According to r2SCAN on HSE06 geometries, an Al atom occupying a Zr lattice site (Al_Zr) in ordered Hf0.5Zr0.5O2 (space group Pc) (polar orthorhombic phase, Hf and Zr in alternate (001) planes, charge +1, spin 1, about C1 symmetry, nucleus: O with 2 Zr at 2.00 to 2.25 Å and 1 Hf at 2.13 Å, 2.69 Å from the atom with the most spin) (remark: a lower, rearranged state exists) has an electric quadrupole interaction constant eQV_zz/h of O-17 of 1.50 MHz and a spin density integrated over the atom's Voronoi cell of 0.058 electrons.

At the hybrid DFT (HSE06) level, Li at an interstitial site (Li_i) in low quartz (SiO2) (in its lowest form at each charge) (remark: not checked against measurements) shows a shift of the defect formation energy on -1.5% hydrostatic volume change, q = +1, Fermi level pinned at the valence band maximum of 12 meV, a shift of the defect formation energy on +1.5% hydrostatic volume change, q = +1, Fermi level pinned at the valence band maximum of -7 meV, a change in defect formation energy at -2% biaxial strain in the (001) plane for charge state +1, with the Fermi level at the VBM of 46 meV, a change in defect formation energy at +2% biaxial strain in the (001) plane for charge state +1, with the Fermi level at the VBM of -18 meV, a ΔE_form (-1% strain, uniaxial stress ∥ [100], q = +1, EF at VBM, most stable orientation) of 7 meV and a ΔE_form (+1% strain, uniaxial stress ∥ [100], q = +1, EF at VBM, most stable orientation) of -4 meV.

At the r2SCAN+rVV10 level, polar orthorhombic (Pca21) HfO2 with In on 6.25% of the cation sites and compensating vacancies on 1.56% of the O sites ((111) film at -2% biaxial strain, one quasi-random Hf30In2O63 cell) (remark: not checked against measurements) shows a unit-cell edge length a of 5.193 Å, a lattice parameter b of 4.993 Å and a c-axis lattice constant of 5.031 Å.

At the ωB97M-V//ωB97X-D3(BJ) level, the gas-phase reaction SiCl3(CH2CH2CH3) + cyclo[OSiH2OSiH2] → SiCl2(CH2CH2CH3)(OSiH2OSiH2Cl) (second reactant: a molecular model of a siloxane ring of two Si; surface modeled: silica) shows a quantum tunnelling correction factor at 100 °C from the Eckart model for the highest transition state of 1, a quantum tunnelling correction factor at 200 °C from the Eckart model for the highest transition state of 1, a quantum tunnelling correction factor at 300 °C from the Eckart model for the highest transition state of 1 and a quantum tunnelling correction factor at 400 °C from the Eckart model for the highest transition state of 1.

At the r2SCAN+rVV10 level, one Mo atom on free-standing pristine monolayer GaS (remark: not checked against measurements; the top is a crossing of two electronic states; a trap on the path costs more to leave; the highest hop lies on one face, not in the crossing; assumes that the spin changes freely) shows an Eb for penetration through the sheet, from the landing site of 0.43 eV.

At the rev-vdW-DF2//r2SCAN+rVV10 level, the reaction SiH3* → SiH2* + H* (decomposition of an adsorbed fragment; the group's H moves to a surface Si atom that is bonded to its site, and its Si atom bonds to a surface Si atom that is bonded to its site) at neighbouring atoms of two dimers in one row (Si-SiH3 and Si-H) on otherwise clean Si(001)-2×1 (2.36 nm² cell) (remark: r2SCAN+rVV10 missed its lab check on barriers; a state with two lone dangling bonds may have a lower, spin-polarized form) shows an activation barrier of 0.45 eV and an activation energy for the back reaction of 0.57 eV.

According to a collision-limit estimate on ωB97M(2)//PBE0-D3(BJ), the gas-phase reaction GaMe(OH)2 → GaMe(OH) + OH (remark: not checked against measurements) has a log10 of an upper bound on the high-pressure rate constant in s⁻¹ at 200 °C of -30.5, a log10 of an upper bound on the high-pressure rate constant in s⁻¹ at 300 °C of -22.0 and a log10 of an upper bound on the high-pressure rate constant in s⁻¹ at 400 °C of -16.1.

According to DFT (r2SCAN), Ni at the Σ11 (113)[1-10] symmetric tilt grain boundary in fcc Rh (substituting for Rh, 2.78 solute atoms per nm²) (remark: the functionals differ on the solute's moment) has a m_Ni, magnetic moment of the Ni solute of 0.80 Bohr magnetons.

According to PW6B95-D3(BJ)//ωB97X-D3(BJ), the gas-phase reaction SiCl3(CH2CH2CH3) + Si(O)(OSiH3)3 → SiCl3(CH2CHCH3) + Si(OH)(OSiH3)3 (second reactant: a molecular model of a non-bridging oxygen, which is an Si-O radical; surface modeled: silica) (remark: not checked against measurements) has a heat of reaction ΔH at 298 K of -103.5 kJ mol⁻¹.

According to optB88-vdW on rev-vdW-DF2 geometries, an ordered monolayer of the phosphonic acid C10H6F17O3P (R-PO(OH)2 → RPO3H* + ½ H2, R = 1H,1H,2H,2H-perfluorodecyl) on bare Mo(110) (3.58 molecules per nm², 1 per cell) (remark: not checked against measurements) has a reaction energy per molecule relative to the uncoated surface and gas-phase molecules (negative = favorable) of -3.97 eV.

At the r2SCAN + Boltzmann transport with a constant mean free path level, SrAu3In3 (space group Pmmn) (r2SCAN structure, axes a < b < c) (remark: this method missed its lab check) shows a 1/(e·abs(mean RH)) at 295 K of 4.01 ×10²² cm⁻³ and a Hall mobility per nm of mean free path at 295 K of 0.863 cm²/Vs.

At the DFT (r2SCAN) level, an In atom (neighbours O at 2.05, 2.09, 2.13, 2.13 and 2.22 Å; nearest metal Zn at 2.95 Å; 2.86 Å from the defect) at interstitial H (charge 0; as H on metal; nearest metals Zn at 1.7 Å, In at 1.9 Å, Ga at 2.8 Å, Zn at 2.8 Å and In at 2.9 Å) in amorphous InGaZnO4 (remark: a learned potential made the glass; the structure isn't a minimum in HSE06; this method's Ga and In couplings were 30 to 70% too small in two measured radicals; the isotropic part lacks core polarization; this form is never the stable one in HSE06) shows an a_iso(¹¹⁵In) of -27.4 MHz, a principal hyperfine parameter Aii of ¹¹⁵In (smallest in magnitude) of -27.0 MHz, a ¹¹⁵In hyperfine coupling tensor principal component (intermediate in magnitude) of -27.5 MHz and a largest-magnitude eigenvalue of the In-115 hyperfine matrix of -27.8 MHz.

According to r2SCAN-D4//ωB97X-D3(BJ), ion-pair production in the gas phase (e + CHClBr → CHCl⁺ + Br⁻ + e) (remark: not checked against measurements) has a thermochemical threshold at 0 K of 8.91 eV.

At the DFT (LDA) level, polar orthorhombic (Pca21) HfO2 with Cr on 6.25% of the cation sites and compensating vacancies on 1.56% of the O sites (stress-free, one quasi-random Hf30Cr2O63 cell, single domain, axis 1 the long one and 3 along the polarization as counted from fluorite) (remark: not checked against measurements) shows an e33 of -1.49 C/m², an e31 of -1.03 C/m², an e32 of -1.18 C/m², an e15 of -0.12 C/m² and an e24 of 0.63 C/m².

According to DFT (PBEsol), magnesium- and tungsten-codoped wurtzite AlN, with 12.5% and 4.17% of cation sites occupied, respectively (stress-free, one quasi-random Al40Mg6W2N48 cell) has an ε11^S (static, ⊥ c) of 9.13 and a c-axis static dielectric constant, strain-clamped of 11.66.

According to ωB97M(2)//PBE0-D3(BJ), the gas-phase reaction Se(NHMe)2 → Se(NHMe) + NHMe (remark: not checked against measurements) has a BDE_298 of 217.0 kJ mol⁻¹.

At the r2SCAN+rVV10 level, the reaction O-H* + Hf(NMe2)4 → O-Hf(NMe2)3* + HNMe2 (first ligand exchange) on GaAs(110) with adsorbed OH (one per top Ga) and H (one per top As) (1.35 nm² cell) shows a QTAIM (Bader) charge of the reacting O atom at the transition state of -1.32 e, a QTAIM (Bader) charge of the reacting H atom at the transition state of 0.59 e, a QTAIM (Bader) charge of the reacting Hf atom at the transition state of 2.45 e and a QTAIM (Bader) charge of the reacting N atom at the transition state of -1.24 e.

At the scalar-relativistic r2SCAN level, a two-atom system of uncharged K and Pb in free space (lowest electronic state found, classical scattering by the repulsive part of the potential, by centre-of-mass energy) (remark: not checked against measurements) shows a MTCS at 100 eV of 5.03 Å², a MTCS at 300 eV of 3.01 Å², a MTCS at 1000 eV of 1.60 Å² and a MTCS at 3000 eV of 0.823 Å².

At the TASK level, vacant O site near the junction of GeO2 with the (001) surface of Ge (3.5 Å into the amorphous GeO2 from interface 2, at a site bonded to 2 Ge) (remark: one site in one model; the same calculation in HSE06 missed its lab check) shows an effective Hubbard correlation energy U of the defect at charge +1 of -0.57 eV, an effective Hubbard correlation energy U of the defect at charge 0 of 2.31 eV and an effective Hubbard correlation energy U of the defect at charge -1 of 0.54 eV.

According to scalar-relativistic r2SCAN, a two-atom system of uncharged Be and Mo in free space (lowest electronic state found) has an energy of the next electron configuration found above the lowest at 0.9 Å separation of 0.84 eV, an energy of the next electron configuration found above the lowest at 1 Å separation of 0.88 eV, an energy of the next electron configuration found above the lowest at 1.1 Å separation of 0.94 eV, an energy of the next electron configuration found above the lowest at 1.2 Å separation of 0.47 eV, an energy of the next electron configuration found above the lowest at 1.3 Å separation of 0.12 eV and an energy of the next electron configuration found above the lowest at 1.4 Å separation of 0.33 eV.

At the hybrid DFT (HSE06) level, Al at an interstitial site (Al_i) in B4C (space group Cm) (with the pure elements as reservoirs) (remark: a lower state may be missing; not checked against measurements) shows a defect formation energy E^f for a mid-gap Fermi level of 5.75 eV, an equilibrium charge state for a mid-gap Fermi level of 1 e, a formation energy at the VBM for charge state +3 of 0.56 eV, a formation energy at the VBM for charge state +1 of 3.85 eV, a formation energy at the VBM for charge state -1 of 8.95 eV and a formation energy at the VBM for charge state -2 of 12.27 eV.

According to DFT (PBEsol), the polar o-phase of ZrO2 (Pca2₁) ((001) film at -3% biaxial strain, uniform polarization reversal with the polar and spacer layers swapping roles) (remark: the same calculation in r2SCAN+rVV10 missed its lab check; real films switch at far lower fields) has an intrinsic coercive field from the maximum slope of the switching path, forward of 12.0 MV/cm and an intrinsic coercive field for backward switching, from the steepest slope of the energy path of 12.1 MV/cm.

According to RPBE on rescaled r2SCAN geometries, cleavage through a sheet of Mn on Cu sites in the (111) plane of Cu (space group Fm-3m) (4.52 Mn per nm² or 1 per 4 primitive cells of the plane, neutral cell, cut between atomic planes 2.06 Å apart) (remark: not checked against measurements) has a change in the work of rigid separation from the pure host value, per manganese atom of 0.01 eV, an ideal cleavage strength (rigid separation, estimated at the opening where the r2SCAN stress peaks) of 17.2 GPa and an estimated change in peak cohesive stress (σ_max − σ_max,pure)/σ_max,pure at the r2SCAN peak-traction opening of -1.0 %.

According to r2SCAN+rVV10, a free-standing (111) slab of monoclinic (P21/c) HfO2 with 5 cation layers (with 4 H2O taken up on each face per 49 Å² cell) (remark: not checked against measurements; sensitive to the arrangement of H; the k-mesh can miss a band edge) has an EA (bulk band edge, mean of both faces) of 1.75 eV.

At the r2SCAN+rVV10 level, H2 adsorbed on a full inhibitor layer of trichloro(propyl)silane (bound by Si(nPr)Cl3 + H* → SiC3H7Cl2* + HCl; 2.6 per nm²) on a-Si3N4 with 4.3 NH2/nm² and 4.3 NH/nm² (1.16 nm² cell) (remark: one patch of a glass that a learned potential made; the slab has a lower form) shows a shortest distance from the molecule's H to the surface's Cl of 2.96 Å and a Bader net charge of the adsorbate of 0.00 e.

At the hybrid DFT (HSE06) level, interstitial O near the Si(001)/Si4O5N2 interface (0.5 Å into the Si from interface 2, bonded to 2 Si at charge 0) (remark: one site in one model) shows a total spin magnetic moment (q = 0) of 0.00 Bohr magnetons, a minimum bond length at the O atom (O–Si bond), charge state 0 of 1.591 Å and a partial charge of the oxygen atom from intrinsic atomic orbitals, charge state 0 of -0.90 e.

At the transition-state theory on rev-vdW-DF2//r2SCAN+rVV10 level, the reaction Hf(NMe2)4 → C8H23HfN4* + H* (by C-H scission; Hf(NMe2)4 = tetrakis(dimethylamido)hafnium) at a full inhibitor layer of benzaldehyde (bound by benzaldehyde → C7H5O* + ½ H2; 2.5 per nm²) on bare Ru(0001) (1.57 nm² cell, gas at 10 Pa) (remark: not checked against measurements; the inhibitors move aside, over an unknown barrier; with estimated vibrations) shows an Arrhenius parameter Ea for the rate constant from the adsorbed state at 250 °C of 0.29 eV, a log10(k/s⁻¹) from the adsorbed state at 250 °C of 5.9, a log10 of the reverse rate constant in s⁻¹ at 250 °C of 6.1 and a base-10 logarithm of the reactive sticking coefficient, 250 °C of -6.8.

At the r2SCAN+rVV10 level, SiMe2(NMe2)2 adsorbed on TiN(111), with a full layer of O in the places of the next N, and H on one O in three (coverage 1.08 per nm², intact) (remark: an idealized termination; at best metastable, as a reacted form is lower in r2SCAN+rVV10) shows a shortest O-H···N hydrogen bond length, from surface H to acceptor N of 1.51 Å, a largest Δd(Si-N) on adsorption of 0.070 Å, a largest Δd(C-N) on adsorption of 0.030 Å and a largest Δd(Si-C) on adsorption of -0.017 Å.

At the LC-ωPBE-D3(BJ)/SMD//B3LYP-D4 level, the aqueous oxidation of the Si-Si bond of Si(OH)3-SiH3 (a cluster model of silicon) by Br2 (3 further explicit waters, etchant at 1 mol/L, one-step oxidation) (remark: this method missed its lab check; a structure keeps a stray imaginary mode) shows a complexation free energy at 25 °C (reactant complex minus separated reactants) of 24.7 kJ mol⁻¹.

At the PBE0-D3(BJ)/SMD//B3LYP-D4 level, the wet-etch step in which H3PO4 in water breaks the Hf-O bond of the HfO2 cluster model Hf(OH)3-OHf(OH)3 (3 further explicit waters, etchant at 1 mol/L, a path on which the metal first binds the new group) (remark: this method missed its lab check; includes the metal's uptake of water; the metal may hold too few waters; forms with a further bridge, which can be much lower, were left out) shows a complexation free energy at 25 °C (reactant complex minus separated reactants) of -83.3 kJ mol⁻¹, a Gibbs free energy of the first transition state (Hf-O bond formation) relative to the separated reactants at 25 °C of -49.3 kJ mol⁻¹, a relative Gibbs energy ΔG of the intermediate (bond uncleaved, incoming non-water group bound to the metal, 25 °C, separated reactants as zero) of -109.2 kJ mol⁻¹, a Gibbs energy of the Hf–O cleavage transition state (TS2) at 25 °C measured from the reactants at infinite separation of -68.8 kJ mol⁻¹ and a product-complex free energy at 25 °C, referenced to the free reactants of -72.3 kJ mol⁻¹.

At the hybrid DFT (HSE06) level, orthorhombic Pca2_1 ZrO2 with Gd and Ge on 6.25% and 3.12% of the cation sites and compensating V_O on 1.56% of the O sites (stress-free, one quasi-random Zr29Gd2GeO63 cell, single domain, axis 1 the long one and 3 along the polarization as counted from fluorite) (remark: not checked against measurements) shows a stiffness matrix element C11 of 302 GPa, a stiffness matrix element C22 of 384 GPa, a stiffness matrix element C33 of 388 GPa, a stiffness matrix element C23 of 129 GPa, a stiffness matrix element C13 of 100 GPa and a stiffness matrix element C12 of 123 GPa.

According to ωB97X-D3(BJ), gaseous GaCl2(NH2)⁺ (doublet, cation of: amidodichlorogallium) has a distance from the gallium centre to a ligand chlorine atom of 2.061 Å, an internuclear separation R(Ga–N) of 2.023 Å, an angle Cl-Ga-Cl of 143 degrees and a Cl–Ga–N angle of 108 degrees.